formula; system; theory; remark; result
the transition state for diffusion of S into the Si-terminated tetragonal MoSi2(112) surface; 1.2 S atoms/nm², between its most stable site on the surface and that up to 2.15 Å deep; rev-vdW-DF2; the saddle leads to a state with a displaced host atom; "height of S above the clean surface's top atoms -1.80 Å; distance from S to the nearest Si 2.22 Å; distance from S to the nearest Mo 2.26 Å; Bader charge of S -1.31 e"
subsurface S interstitial at the Al-terminated RuAl(100) surface; 1.4 × 10¹⁴ S atoms/cm², most stable position down to a depth of 2.15 Å; rev-vdW-DF2; "a host atom moved far off its site; metastable, as a structure with a displaced host atom lies over 1 eV lower"; "height of S above the clean surface's top atoms -1.92 Å; distance from S to the nearest Ru 2.14 Å; distance from S to the nearest Al 2.26 Å; Bader charge of S -1.06 e"
S in place of one Ru atom 4.2 Å below the Ru/Si-terminated CsCl-type RuSi(110) surface; -; rev-vdW-DF2; -; "height of S above the clean surface's top atoms -3.67 Å; displacement of S from the lattice site 0.68 Å; distance from S to the nearest Si 2.25 Å; distance from S to the nearest Ru 2.47 Å; Bader charge of S -0.86 e; largest displacement of a host atom 0.35 Å"
transition-state structure for S diffusing into the Al(111) slab; 2.0 sulfur atoms nm⁻², on the path linking the energetically preferred surface and subsurface (to 2.15 Å depth) positions; rev-vdW-DF2; -; "height of S above the clean surface's top atoms -0.61 Å; distance from S to the nearest Al 2.40 Å; Bader charge of S -1.88 e"
substitutional S at the Ni site 4.2 Å below the Al/Ni-terminated NiAl(110) surface; -; rev-vdW-DF2; -; "height of S above the clean surface's top atoms -4.20 Å; displacement of S from the lattice site 0.05 Å; distance from S to the nearest Al 2.51 Å; distance from S to the nearest Ni 2.92 Å; Bader charge of S -1.65 e; largest displacement of a host atom 0.14 Å"
substitutional S at a top-layer Si site of the Si-terminated tetragonal WSi2(112) surface; S moves off-site on relaxation; rev-vdW-DF2; -; "height of S above the clean surface's top atoms 0.75 Å; displacement of S from the lattice site 1.55 Å; distance from S to the nearest Si 2.08 Å; distance from S to the nearest W 2.48 Å; Bader charge of S -0.98 e; largest displacement of a host atom 0.34 Å"
S in place of one Co atom 3.8 Å below the Si-terminated CoSi2(111) surface; -; rev-vdW-DF2; -; "height of S above the clean surface's top atoms -3.58 Å; displacement of S from the lattice site 0.20 Å; distance from S to the nearest Si 2.51 Å; Bader charge of S -1.22 e; largest displacement of a host atom 0.54 Å"
Cu(111) with one Cu atom 2.1 Å below the surface replaced by S; -; rev-vdW-DF2; -; "height of S above the clean surface's top atoms -2.27 Å; displacement of S from the lattice site 0.22 Å; distance from S to the nearest Cu 2.43 Å; Bader charge of S -0.62 e; largest displacement of a host atom 0.10 Å"
S substituting for one Ru atom 2.3 Å beneath the stepped Ru(10-15) surface; -; rev-vdW-DF2; metastable, as the impurity lies over 1 eV lower away from the site; "height of S above the clean surface's top atoms -2.03 Å; displacement of S from the lattice site 0.70 Å; distance from S to the nearest Ru 2.31 Å; Bader charge of S -0.40 e; largest displacement of a host atom 0.17 Å"
S in place of one Mo atom in the top plane of the Mo(110) surface; S relaxes off the site; rev-vdW-DF2; -; "height of S above the clean surface's top atoms 0.59 Å; displacement of S from the lattice site 1.12 Å; distance from S to the nearest Mo 2.46 Å; Bader charge of S -0.90 e; largest displacement of a host atom 0.19 Å"